Computed values

Q: What does r²SCAN on HSE06 geometries give for F on O's site next to Sr on Hf's site in HfO2 (Pca21) (charge 0, spin 1/2, on the O site with 3 Hf at a mean 2.10 Å, about C1 symmetry, nucleus: Hf with 7 O at 2.03 to 2.27 Å, 3.99 Å from the atom with the most spin) (remark: this charge is never the stable one; the electron may be partly the host's own; the isotropic part lacks core polarization)?
A: The ¹⁷⁷Hf Fermi contact hyperfine interaction is 15.9 MHz and the axial part (A∥ − A_iso)/2 of the ¹⁷⁷Hf hyperfine tensor is 5.02 MHz.